Calculated properties

## intermetallic ZrAuIn in No. 216, temperature: 300
Boltzmann equation in PET-MAD, on a structure that the potential relaxed and DFT didn't results
average lattice thermal conductivity at 300 K from the Boltzmann transport equation with a machine-learned potential: 6.86 W/(m K)
phonon thermal conductivity in the direction of highest conductivity at 300 K from Boltzmann transport calculations with an ML potential: 6.86 W/(m K)
smallest eigenvalue of κ_lat (ML potential, phonon BTE, T = 300 K): 6.86 W/(m K)
κ_L anisotropy (max/min) at 300 K from the phonon BTE with an ML potential: 1.00
average isotopically pure lattice thermal conductivity at 300 K (BTE, machine-learning potential): 6.90 W/(m K)
average fractional linewidth Γ/ω at T = 300 K from the phonon BTE with an ML potential: 1.21 %